{"compound": "InGaZnO₄ in the amorphous state", "system": "O atom (bonded to 3 In; 3.29 Å from the defect) at interstitial H (charge -1; as H on metal; nearest metals In at 1.9 Å, In at 2.0 Å, Ga at 3.2 Å, Ga at 3.3 Å and Ga at 3.4 Å)", "method": "DFT (r2SCAN)", "remark": "such values missed their lab check; a learned potential made the glass; usually not the lowest form at this charge; includes a lasting rearrangement of the glass", "¹⁷O quadrupole coupling constant (C_Q) [MHz]": 4.79, "asymmetry parameter η of the electric field gradient tensor": 0.50}
{"compound": "amorphous InGaO_x (In/Ga = 3/1)", "system": "O atom (bonded to 4 In at 2.14 to 2.19 Å), defect-free, melt-quenched sample 3", "method": "DFT (r2SCAN)", "remark": "such values missed their lab check; a learned potential made the glass", "¹⁷O quadrupole coupling constant (C_Q) [MHz]": -1.32, "asymmetry parameter η of the electric field gradient tensor": 0.31}
{"compound": "Ga₂O₃ in the amorphous state", "system": "O atom (bonded to 3 Ga at 1.84 to 1.99 Å), defect-free, melt-quenched sample 4", "method": "DFT (r2SCAN)", "remark": "such values missed their lab check; a learned potential made the glass", "¹⁷O quadrupole coupling constant (C_Q) [MHz]": 5.25, "asymmetry parameter η of the electric field gradient tensor": 0.46}
{"compound": "amorphous In-Ga-Zn oxide (In:Ga:Zn = 2:1:1)", "system": "O atom (bonded to 1 In and 2 Ga; 2.92 Å from the defect) at an O vacancy (charge 0; the missing O was bonded to 3 In and 1 Zn; nearest metals Zn at 1.8 Å, In at 1.9 Å, In at 2.1 Å, In at 2.2 Å and In at 3.6 Å)", "method": "DFT (r2SCAN)", "remark": "such values missed their lab check; a learned potential made the glass; includes a lasting rearrangement of the glass", "¹⁷O quadrupole coupling constant (C_Q) [MHz]": 4.91, "asymmetry parameter η of the electric field gradient tensor": 0.35}
{"compound": "amorphous In-Ga-Zn oxide (In:Ga:Zn = 1:1:4)", "system": "O atom (bonded to 2 Ga and 2 Zn; to 2 Ga and 1 Zn without the defect; 3.58 Å from the defect) at an O vacancy (charge +2; the missing O was bonded to 1 Ga and 3 Zn; nearest metals Zn at 2.2 Å, Zn at 2.4 Å, Ga at 2.4 Å, Zn at 2.6 Å and Ga at 3.1 Å)", "method": "LAK on r²SCAN geometries", "remark": "such values missed their lab check; a learned potential made the glass", "¹⁷O quadrupole coupling constant (C_Q) [MHz]": 3.77}
{"compound": "amorphous oxide with a metal composition of In:Ga:Zn = 4:2:3", "system": "O atom (bonded to 1 In, 1 Ga and 2 Zn; to 1 In, 1 Ga and 1 Zn without the defect; 2.94 Å from the defect) at an O vacancy holding one H (charge -1; as H on metal; the missing O was bonded to 2 In and 2 Ga; nearest metals In at 1.5 Å, Zn at 1.7 Å, In at 2.3 Å, Ga at 2.8 Å and Ga at 3.7 Å)", "method": "DFT (r2SCAN)", "remark": "such values missed their lab check; a learned potential made the glass; metals trap two of the electrons, and in HSE06 such forms are almost never as stable as charge +1", "¹⁷O quadrupole coupling constant (C_Q) [MHz]": 3.31, "asymmetry parameter η of the electric field gradient tensor": 0.55}